DFT results

With r²SCAN+rVV10, we obtain for perovskite-phase SrTiO$_{3}$ with Ca occupying 6 of the Sr sites and Hf occupying 6 of the Ti sites in 8 formula units (single SQS, relaxed to zero stress) (remark: not checked against measurements; the perovskite cell's tilts and polarity may come from its cation order) a ΔE$_{f}$ w.r.t. 0.25 SrTiO$_{3}$ + 0.75 CaHfO$_{3}$ (both perovskite) of 103.5 meV per formula unit.